## α-cristobalite SiO2(101) with 4.9 single silanols per nm², band of the Si-O stretch of O bonded to Hf and Si (mixed with the Hf-O stretch of O bonded to Hf and Si; one mode per cell) at the reacting site after the step O-HfI3* + H2S → O-HfI2(SH)* + HI (earlier: HfI4 binds at O-H and loses I as HI), 1.6 nm² cell
r2SCAN+rVV10 results
remark: such values missed their lab check in r2SCAN+rVV10; the product may have lower forms
harmonic wavenumber: 1025 cm-1
harmonic wavenumber with D in place of H: 1027 cm-1